{"formula": "corundum (Al₂O₃)", "case": "C–N defect pair (CO–NO), charge +3, C1 symmetry, atom: the defect's C, with 1 N, 1 O and 2 Al as neighbours", "xc": "r2SCAN", "Einstein frequency along the stiffest axis (all other atoms fixed) [cm-1]": 1146, "single-atom vibrational frequency along the axis of intermediate stiffness with all other atoms frozen [cm-1]": 708, "Einstein wavenumber along the softest principal axis (all other atoms fixed) [cm-1]": 483}
{"formula": "SiCl₄ on hydroxylated monoclinic HfO₂(001) with 7.6 bridging OH per nm²", "case": "associative (non-dissociative) adsorption at 0.95 nm⁻²", "xc": "RPA@PBEsol//r2SCAN+rVV10", "remark": "not checked against measurements", "adsorption energy E_ads (negative = exothermic) [eV]": -1.38}
{"formula": "HfF₄(100) facet", "case": "reaction Hf(CH3COO)2* + F* + CH3COOH(g) → Hf(CH3COO)3* + HF(g) at a top Hf atom (originally bonded to 6 F), periodic surface cell, 1.52 nm² in area", "xc": "HSE06-D3(BJ)//r2SCAN+rVV10", "remark": "not checked against measurements", "ligand uptake energy (negative = exothermic) [eV]": -0.36}
{"formula": "gas-phase dissociative ionization e⁻ + TiEtCl → TiEt + Cl⁺ + 2 e⁻", "xc": "B2GP-PLYP-D3(BJ)//ωB97X-D3(BJ)", "remark": "not checked against measurements", "minimum energy thermochemically required for the reaction at 0 K [eV]": 17.95}
{"formula": "gas-phase dissociative ionization e⁻ + 1,3-C4F6 → CF2CFCCF2 + F⁺ + 2 e⁻", "case": "parent molecule: hexafluoro-1,3-butadiene", "xc": "r2SCAN-D4//ωB97X-D3(BJ)", "minimum energy thermochemically required for the reaction at 0 K [eV]": 21.89}
{"formula": "Ce-substituted Pca2₁ HfO₂, 37.5% of cation sites", "case": "fully relaxed Hf₂₀Ce₁₂O₆₄ supercell, one special quasi-random structure", "xc": "r2SCAN+rVV10", "remark": "not checked against measurements; the polar phase is strongly distorted", "mean optical dielectric constant": 5.55}
{"formula": "the Ir vacancy on Si-terminated MnP-type IrSi(011)", "case": "ideal cut, lowest-energy termination", "xc": "r2SCAN + transition-state theory with r2SCAN vibrations", "remark": "this method missed its lab check on pure metals' adatoms; the perfect crystal would probably distort at 0 K; a lower path may exist; the crystal distorts easily, so it may depend on the cell", "log10 of the surface-defect hopping diffusivity in cm²/s at 300 °C, transverse to [100]": -24.4}
{"formula": "*(CH₃)₂NNH₂ → *CH₃N(CH₂)NH₂ + *H over Cu(111)", "xc": "rev-vdW-DF2", "carbon-hydrogen distance in the activated complex (bond being broken) [Å]": 1.92, "absolute value of the transition-state imaginary frequency, frozen slab [cm-1]": 531, "net QTAIM charge on the adsorbate in the transition state [e]": 0.07, "ZPE correction to the forward barrier [eV]": -0.20}
{"formula": "α-cristobalite SiO2(101) with 4.9 single silanols per nm²", "case": "reaction O-Hf(OMe)3* + H2S → O-Hf(OMe)2(SH)* + MeOH (co-reactant's ligand exchange; following O-H* + Hf(OMe)4 → O-Hf(OMe)3* + MeOH; the grafted Hf is bonded to one O and one OH of the surface), 1.63 nm² cell", "xc": "r2SCAN+rVV10", "Bader charge of the reacting Hf atom at the transition state [e]": 2.67, "Bader charge of the reacting O atom at the transition state [e]": -1.20, "Bader charge of the reacting S atom at the transition state [e]": -0.39, "Bader charge of the reacting H atom at the transition state [e]": 0.36}
{"formula": "bare Ru(0001)", "case": "surface Ru atom (bonded to H and 9 Ru, and to C of the adsorbate; 0.1 Å above the adsorbate-free surface's top heavy atom; one of 2 alike) beside the adsorbed product of the step Ru(EtCp)2 → C14H17Ru* + H* (Ru(EtCp)2 dissociates at a C-H bond of an ethyl's CH3), coverage 0.99 per nm²", "xc": "PBEsol ΔSCF on r2SCAN+rVV10 geometries", "remark": "its lab check passed, but had no case like this; the product may have lower forms", "binding energy Eb of the ruthenium 3d5/2 level with respect to the Fermi energy after calibration to one experimental line [eV]": 279.81, "Ru 3d5/2 chemical shift referenced to the substrate's own Ru 3d5/2 line [eV]": -0.18}
{"formula": "P at the Σ5 (210)[001] symmetric tilt grain boundary in fcc Ir", "case": "dopant on Ir site, 1.21 dopant atoms/nm²", "xc": "LAK + Landauer transport", "remark": "the same calculation in r2SCAN missed its lab check on pure metals' clean boundaries; may not be converged", "segregation-induced change in GB specific resistance [fΩ m²]": 0.113, "resistance–area product (RA) [fΩ m²]": 0.598, "average probability of electron reflection [%]": 54.7, "Landauer conductance per unit area [×10¹⁵ S/m²]": 0.9150}
{"formula": "AlN", "sg": "P63mc", "case": "prismatic stacking fault on (11-20), with a shift of 1/2[1-101]", "xc": "PBEsol on r2SCAN geometries", "remark": "not checked against measurements", "fault energy per unit area [mJ/m²]": 1066}
{"formula": "intermediate in the aqueous cleavage of the Si-C bond of Si(OH)F2-CH3 (a cluster model of a low-k organosilicate) by OH⁻", "case": "3 further explicit waters, etchant at 1 mol/L, associative path; at this point: adduct", "xc": "B3LYP-D4/C-PCM", "d(Si–C) for the bond to the leaving group [Å]": 1.872}
{"formula": "SiI₂N(CH₃)₂* dissociation into SiIN(CH₃)₂* and I* on the Si-terminated C49-TiSi₂(021) surface (a < c < b)", "xc": "RPBE//rev-vdW-DF2", "transition-state energy relative to the adsorbed reactant [eV]": 0.12}
{"formula": "monoclinic ZrO2", "sg": "P21/c", "case": "interstitial O, charge -1, spin 1/2, about C1 symmetry, nucleus: Zr with 8 O at 2.06 to 2.37 Å, 2.36 Å from the atom with the most spin", "xc": "r2SCAN on HSE06 geometries", "remark": "this charge is never the stable one; the isotropic part lacks core polarization; in a test radical the isotropic part was over 25% off the all-electron value", "⁹¹Zr anisotropic hyperfine coupling constant b (A∥ = a + 2b) [MHz]": -0.40}
{"formula": "fully OH-covered Si-face 4H-SiC(0001) surface (one OH on each surface Si)", "case": "band of the bend of OH bonded to Si (the lower in wavenumber of 2 such; 11 modes per cell), computational cell 1.0 nm² in area", "xc": "rev-vdW-DF2", "remark": "an idealized termination", "intensity-weighted band center in the harmonic approximation [cm-1]": 989}
{"formula": "an adlayer of atomic I on Si-terminated Mo3Si(110)", "case": "1.35 nm² cell", "xc": "RPBE//rev-vdW-DF2", "remark": "not checked against measurements; lies above a mixture of thinner and denser layers in rev-vdW-DF2", "E_f per adsorbate at 2.2 nm⁻² (average, referenced to I2(g)) [eV]": -1.02, "E_f per adsorbate at 3.0 nm⁻² (average, referenced to I2(g)) [eV]": -1.01, "E_f per adsorbate at 3.7 nm⁻² (average, referenced to I2(g)) [eV]": -1.00}
{"formula": "Si–Si oxidation reaction between the HO₂⁻ anion and the Si(OH)₃–SiH₃ molecular cluster model of silicon in water", "case": "oxidation via a stepwise pathway, no additional explicit solvent water, etchant at 1 M", "xc": "PBE0-D3(BJ)/SMD//B3LYP-D4", "remark": "this method missed its lab check; the change with temperature is unreliable; with so few waters the separated reactants lie too high, so the etchant seems too reactive", "log10 k (Eyring, per bond, k in s⁻¹, 80 °C, 1 M etchant)": 7.1}
{"formula": "Ti(CH3)CpCl2 adsorbed on Al-terminated Al3Ti(110)", "xc": "r2SCAN+rVV10//rev-vdW-DF2", "remark": "the same calculation in rev-vdW-DF2 missed its lab check", "formation energy relative to Ti(s), CH₄(g), HCl(g) and H₂(g) [eV]": 2.45}
{"formula": "YPb3", "sg": "Pm-3m", "case": "r2SCAN structure", "xc": "LAK", "specific Sharvin conductance, (001) plane [×10¹⁵ S/m²]": 0.757, "specific Sharvin conductance, (110) plane [×10¹⁵ S/m²]": 0.734, "specific Sharvin conductance, (111) plane [×10¹⁵ S/m²]": 0.734}
{"formula": "stack of SiO2 on Si(001) under 1.5% biaxial compression", "case": "at interface 2", "xc": "r2SCAN", "remark": "one small model of the interface; the same calculation in HSE06 missed its lab check", "valence band discontinuity, Ev(Si) − Ev(amorphous SiO₂) [eV]": 3.58, "conduction band step going from Si up to amorphous SiO₂ [eV]": 2.21}
{"formula": "low-density non-crystalline InGaZnO₄ (mass density 5.24 g/cm³)", "case": "O atom (bonded to 2 Ga and 1 Zn at 1.84 to 1.98 Å), melt-quench model no. 3, without defects", "xc": "r2SCAN", "remark": "such values missed their lab check; a learned potential made the glass", "nuclear quadrupole coupling constant C_Q of ¹⁷O [MHz]": 5.18, "ηQ": 0.29}
{"formula": "otherwise hydrogen-covered germanium (001)-(2×1) surface", "case": "reaction BH3(g) → BH2* + H* (dissociative adsorption; BH2 goes to the Sn atom and H to the Ge atom) at the two atoms of one dimer (bare Ge and bare Sn), slab model with a 2.56 nm² lateral cell", "xc": "transition-state theory on RPBE//r2SCAN+rVV10", "remark": "r2SCAN+rVV10 missed its lab check on barriers", "log10 of the surface reaction rate constant in s⁻¹, starting from the adsorbed state, at 300 °C": 10.4, "log10 of the surface reaction rate constant in s⁻¹, starting from the adsorbed state, at 400 °C": 10.8, "log10 of the surface reaction rate constant in s⁻¹, starting from the adsorbed state, at 500 °C": 11.1}
{"formula": "Hf₂Al₃", "sg": "Fdd2", "xc": "rev-vdW-DF2", "mean atomic volume [Å3/atom]": 18.0}